Simulation summary

Crystal & Symmetry & System & Method & Result \\
\hline
AuAg$_2$Te$_2$ & #12 & - & r2SCAN+rVV10 & electric field gradient V$_{zz}$ at Au 20.0 ×10²¹ V/m²; Au quadrupolar asymmetry parameter η$_Q$ 0.07; magnitude of the Au quadrupole coupling constant 264 MHz; highest Au NQR frequency 132 MHz \\
Al$_2$GaIr$_2$NiZr$_3$ & #38 & iridium-193 Mössbauer spectra & DFT-r2SCAN & electric quadrupole splitting at the iridium nucleus 6.65 mm/s; electric field gradient V$_{zz}$ at Ir 43.0 ×10²¹ V/m²; Ir quadrupolar asymmetry parameter η$_Q$ 0.15 \\
K2Ge(IO3)6 & R-3 & Al on Ge's site, in equilibrium with the phases into which the crystal would decompose & r2SCAN with HSE06 band edges & E$_{form}$ at the VBM (q = 0) 0.70 eV; E$_{form}$ at the VBM (q = -1) 1.54 eV \\
IrPd$_3$Te$_8$ & #12 & - & r2SCAN+rVV10 & electric field gradient V$_{zz}$ at Ir 8.88 ×10²¹ V/m²; Ir quadrupolar asymmetry parameter η$_Q$ 0.32; magnitude of the Ir quadrupole coupling constant 175 MHz; highest Ir NQR frequency 89.1 MHz \\
PdIrTi$_2$ & #123 & iridium-193 Mössbauer spectra & DFT-r2SCAN & electric quadrupole splitting at the iridium nucleus 0.72 mm/s; electric field gradient V$_{zz}$ at Ir 4.68 ×10²¹ V/m²; Ir quadrupolar asymmetry parameter η$_Q$ 0.00 \\
Np$_2$Tl$_3$O$_7$ & #2 & - & DFT-r2SCAN & crystal binding energy relative to isolated atoms 5.20 eV per atom; volumetric mass density 9.52 g/cm³ \\
Ti$_3$O$_3$N$_2$ & #8 & - & r2SCAN+SOC & intrinsic electron or hole concentration at 900 K 2.2e+15 per cm³ \\
C14H13NO & Pc & - & r2SCAN+rVV10 shifted to the HSE06 gap & η$_{max}$ of an ideal 0.5 μm thick solar cell (direct transitions only) 2.5 % \\